{"compound": "CaCu2O4", "space_group": "No. 141", "method": "DFT (r2SCAN)", "mass density [g/cm^3]": 4.41, "energy relative to competing phases [meV per atom]": 66, "cohesion energy [eV per atom]": 4.47}